Computed values

Task: estimate the rev-vdW-DF2 result for a two-dimensional structure of CdCl2 [R-3m, rhombohedral] (2 monolayers).
Answer: ionisation energy 8.12 eV

Task: estimate the GGA-PBE result for WPb2 [P6222, hexagonal].
Answer: near-Fermi-level density of states (DOS, window half-width ≈ 0.2 eV) 0.703 states/eV per atom